DD-PBE0 on HSE06 geometries run on baddeleyite-type hafnium oxide, F-In pair (F_{O}–In_{Hf}), charge +1, spin 1/2, on the O site with 3 Hf at a mean 2.08 Å, about C1 symmetry, nucleus: Hf with 7 O at 2.04 to 2.20 Å, 2.14 Å from the atom with the most spin finished: spin density integrated over the atom's Voronoi cell = -0.015 electrons